Calculated properties

formula	system	functional	remark	energy of the parent bulk crystal relative to the bulk monoclinic (P21/c) phase [meV per cation]
isolated slab with 5 metal-atom layers built from bulk ferroelectric Pca21 Hf0.5Zr0.5O2 in the (101) orientation	polar c axis, layer-by-layer Hf/Zr ordering, no adsorbates	PBEsol on r²SCAN+rVV10 geometries	not checked against measurements	55.2
isolated slab with 3 metal-atom layers built from bulk ferroelectric Pca21 ZrO2 in the (110) orientation	c as the polar axis, unpassivated	HSE06 on r²SCAN+rVV10 geometries	not checked against measurements	62.7